Computed values

Calculations on K2NaRbAg2Bi2 in Pm with DFT-r2SCAN yield an average distance between K and its 15 nearest neighbours of 3.932 Å and an average distance between Na and its 15 nearest neighbours of 3.943 Å.